Crystal	Symmetry	System	Functional	Result
SrCa2As2	P-3m1	at 600 K	r²SCAN+rVV10	lattice heat conductivity 1.8 W/mK; lattice thermal conductivity κ_l in the absence of isotopic disorder 1.8 W/mK; phonon thermal conductivity κ_ph in grains of size 100 nm 1.4 W/mK; thermal diffusivity α (lattice only) 1.3 mm²/s; C_V per unit volume 1.36 MJ/(m³ K); heat-capacity-weighted anharmonic phonon linewidth as a percentage of frequency 3.4
FeO5Y2	Pnma, orthorhombic	at 300 K	r²SCAN+U	κ_L along a 4.2 W/mK; κ_L along b 8.5 W/mK; lattice part of the thermal conductivity along c 4.2 W/mK
arsenopyrite-type RuSbTe	P2_1/c, monoclinic	at 600 K	r²SCAN	κ_L along a 8.6 W/mK; κ_L along b 8.7 W/mK; lattice part of the thermal conductivity along c 8.8 W/mK
NOSe2Y3	C2/m, monoclinic	at 300 K	r²SCAN	κ_L along a 3.7 W/mK; κ_L along b 6.7 W/mK; lattice part of the thermal conductivity along c 3.6 W/mK
FeO5Sr2Y	Cmc2_1, orthorhombic	at 600 K	r²SCAN+U	κ_L along a 3.0 W/mK; κ_L along b 1.8 W/mK; lattice part of the thermal conductivity along c 1.4 W/mK
AgKS2SeZr	P2_1/m, monoclinic	at 300 K	r²SCAN	κ_L along a 0.67 W/mK; κ_L along b 1.6 W/mK; lattice part of the thermal conductivity along c 0.84 W/mK
delafossite AgScO2	R-3m	at 300 K	r²SCAN	lattice heat conductivity 24 W/mK; lattice thermal conductivity κ_l in the absence of isotopic disorder 24 W/mK; phonon thermal conductivity κ_ph in grains of size 100 nm 15 W/mK; thermal diffusivity α (lattice only) 10 mm²/s; C_V per unit volume 2.42 MJ/(m³ K); heat-capacity-weighted anharmonic phonon linewidth as a percentage of frequency 3.6
TiMnCoSn	F-43m	at 300 K	r²SCAN	lattice heat conductivity 3.3 W/mK; lattice thermal conductivity κ_l in the absence of isotopic disorder 3.3 W/mK; phonon thermal conductivity κ_ph in grains of size 100 nm 2.5 W/mK; thermal diffusivity α (lattice only) 1.3 mm²/s; C_V per unit volume 2.59 MJ/(m³ K); heat-capacity-weighted anharmonic phonon linewidth as a percentage of frequency 2.8